At the PBEsol level, In4AlP2Sb3 (space group Cm) shows an E_f of -0.12 eV/atom.

At the PET-OMat-S (machine-learned potential) level, MgHf2S4 (magnesium hafnium sulfide) (space group C2/m) shows an E_f of -1.50 eV/atom.

At the r²SCAN level, intermetallic Pd2AuSn4 (space group C2/m) shows an E_f of -0.29 eV/atom.

According to rVV10, Mg2VI6 (space group P-31m) has an E_f of -1.20 eV/atom.

At the PBEsol level, intermetallic MnFe6Pt3Ni4 (space group P4mm) shows an E_f of -0.06 eV/atom.

At the HSE06 level, intermetallic MgYHgTl (space group F-43m) (remark: doubtful: it includes the strain energy of another functional's geometry) shows an E_f of -0.44 eV/atom.

According to PBEsol+D3(BJ), Sn2Ge2S3Se5 (space group Pm) (remark: doubtful: it includes the strain energy of another functional's geometry) has an E_f of -0.32 eV/atom.

At the HSE06 level, Hf3Ni2Si2Ge2 (space group Cm) shows an E_f of -0.72 eV/atom.

At the PBEsol level, intermetallic LaYRhCu (space group F-43m) shows an E_f of -0.41 eV/atom.

According to optPBE-vdW, BeHg2S3 (beryllium mercury sulfide) (space group Cmc21) has an E_f of -0.49 eV/atom.

According to PET-MAD-S 1.6 (machine-learned potential), ordered Mg0.5Zn0.5La (space group Fm-3m) has an E_f of -0.18 eV/atom.

At the r²SCAN level, intermetallic La3Pt4Ga4 (space group Immm) shows an E_f of -1.06 eV/atom.

According to rVV10, a sheet of CeH2P2O6 (space group P-3m1) (1 layer) has an E_f of -2.13 eV/atom.

According to BEEF-vdW, intermetallic Sc3PtNi2 (space group P4/mmm) (remark: doubtful: it includes the strain energy of another functional's geometry) has an E_f of -0.74 eV/atom.

At the HSE06 level, Y5N (yttrium nitride) (space group R-3m) (remark: doubtful: it includes the strain energy of another functional's geometry) shows an E_f of -0.55 eV/atom.

At the HSE06 level, ZrUS2Se2 (space group Pmn21) (remark: doubtful: it includes the strain energy of another functional's geometry) shows an E_f of -1.68 eV/atom.

At the r²SCAN level, NaCl-type GaTe shows an E_f of -0.22 eV/atom. Experimentally, GaTe (C2/m) has a formation enthalpy of -78 kJ/mol (298 K, calorimetry).

According to LDA, ZrTi2Te6 (zirconium titanium telluride) (space group P-31m) (remark: doubtful: it includes the strain energy of another functional's geometry) has an E_f of -0.74 eV/atom.

At the LDA level, a sheet of Hf3Zr2S2Se8 (space group Cm) (1 layer) (remark: doubtful: it includes the strain energy of another functional's geometry) shows an E_f of -1.39 eV/atom.

According to vdW-DF3-opt1, Zr4Al (space group I4/m) (remark: doubtful: it includes the strain energy of another functional's geometry) has an E_f of -0.18 eV/atom.

At the LDA level, intermetallic MoPt4 (space group I4/m) (remark: doubtful: it includes the strain energy of another functional's geometry) shows an E_f of -0.28 eV/atom.

At the r²SCAN level, intermetallic Ti2Co3Al (space group Cmmm) shows an E_f of -0.51 eV/atom.

According to PET-OMAD-S (machine-learned potential), Y8PtP3Te4 (space group R-3m) has an E_f of -1.51 eV/atom.

At the HSE06 level, intermetallic Ti3Ni5 (space group P4/mmm) (remark: doubtful: it includes the strain energy of another functional's geometry) shows an E_f of -0.40 eV/atom.